Simulation summary

Crystal; Space group; Case; Theory; Remark; Result
Ti2PtAl3; P6_3/mmc; -; BLYP; -; "density of states within about 0.4 eV of the Fermi level 0.986 states/eV per atom; spin polarisation near the Fermi level -3.05 %; largest spin moment on one atom 0.242 μB"
Sc3RuCoAlGa3; P-6; -; optPBE-vdW; -; "density of states within about 0.4 eV of the Fermi level 0.601 states/eV per atom; energy of mixing from Sc3RuCoGa4 and Sc3RuCoAl4 in the P-6 structure 29.76 meV/atom"
TiRuIrSn; I-4m2; Zn substituting for Sn, 1 in 8; PBEsol; -; density of states within about 0.4 eV of the Fermi level 0.387 states/eV per atom
Hf2PdAl3; P6_3/mmc; neutral Hf-site vacancy, simulation box of 36 atoms; HSEsol; -; density of states within about 0.4 eV of the Fermi level 0.583 states/eV per atom
Ti3Co; Cmcm; neutral O in an interstitial position, simulation box of 24 atoms; r2SCAN; -; density of states within about 0.4 eV of the Fermi level 1.068 states/eV per atom
quadruple perovskite YFe4Cu3O12; Im-3; neutral Cu-site vacancy, simulation box of 40 atoms; PBEsol; -; "density of states within about 0.4 eV of the Fermi level 0.561 states/eV per atom; spin polarisation near the Fermi level -31.93 %; net spin moment of the cell 13.76 μB; largest spin moment on one atom 1.461 μB"
ZrS; P4/nmm; Li substituting for Zr, 12.5% Li; PBEsol; -; density of states within about 0.4 eV of the Fermi level 0.504 states/eV per atom
HfWC; P31m; -; HSE06; -; "density of states within about 0.4 eV of the Fermi level 0.340 states/eV per atom; shear modulus (Hill average) 139.4 GPa; Young's modulus (Hill average) 356.0 GPa; elastic constant C11 440.0 GPa; elastic constant C12 175.8 GPa; elastic constant C13 168.1 GPa"
MgTiPdIn; P4mm; neutral Mg-site vacancy, simulation box of 32 atoms; r2SCAN; -; density of states within about 0.4 eV of the Fermi level 0.736 states/eV per atom
PdAg2GaF6; P-1; -; r2SCAN; doubtful: the average over energy may be far from the value at the Fermi level itself, and can even change the other way; density of states within about 0.4 eV of the Fermi level 0.271 states/eV per atom
hexagonal hafnium diboride; -; substitutional Br on the B site, site fraction 1/16; r2SCAN+SOC; doubtful: the cell, or its vacuum, may be too small for this result; density of states within about 0.4 eV of the Fermi level 0.181 states/eV per atom
Ti6Bi2As; P31m; neutral Bi vacancy, 27-atom cell; TPSS; -; density of states within about 0.4 eV of the Fermi level 1.007 states/eV per atom
Pd7Cu; Fm-3m; -; r2SCAN; doubtful; density of states within about 0.4 eV of the Fermi level 1.334 states/eV per atom
orthorhombic SrCuO2; -; -; MS1; -; density of states within about 0.4 eV of the Fermi level 0.161 states/eV per atom
Ag4SnBi; F-43m; neutral Ag-site vacancy, simulation box of 24 atoms; PBEsol; -; density of states within about 0.4 eV of the Fermi level 0.347 states/eV per atom
Ba5Sr4Ca4; P-1; neutral Ba interstitial, simulation box of 26 atoms; vdW-DF2; doubtful: the cells may differ in a second way, such as a distortion that only some of them made, so their differences needn't come from the stated change; density of states within about 0.4 eV of the Fermi level 1.459 states/eV per atom
FePdP; P4/nmm; S substituting for P, 1 in 8; PBEsol; -; density of states within about 0.4 eV of the Fermi level 0.945 states/eV per atom
La2Rh4GaSn3; C222; substitutional Pb on the Sn site (4-fold site), site fraction 1/9; optB88-vdW; -; density of states within about 0.4 eV of the Fermi level 0.713 states/eV per atom
Pt3NiCuAl7; Amm2; neutral Al-site vacancy (site 2 of 5), simulation box of 24 atoms; optB88-vdW; -; density of states within about 0.4 eV of the Fermi level 0.438 states/eV per atom
MgY2; P4/mmm; -; optB88-vdW; -; density of states within about 0.4 eV of the Fermi level 1.319 states/eV per atom
TiTaNb; P3m1; neutral Ta antisite on the Nb site, simulation box of 27 atoms; HISS; -; density of states within about 0.4 eV of the Fermi level 1.011 states/eV per atom
cubic strontium ferrate(IV); -; substitutional Cr on the Fe site, site fraction 1/7; r2SCAN+rVV10; -; "density of states within about 0.4 eV of the Fermi level 0.237 states/eV per atom; spin polarisation near the Fermi level 41.77 %; net spin moment of the cell 25.55 μB; largest spin moment on one atom 3.361 μB"
BaPd5; P6/mmm; -; PBEsol; -; density of states within about 0.4 eV of the Fermi level 0.866 states/eV per atom
Ru9Zn7Sb8; Fm-3m; substitutional Mg on the Zn site (8-fold site), site fraction 1/7; HISS; -; density of states within about 0.4 eV of the Fermi level 0.456 states/eV per atom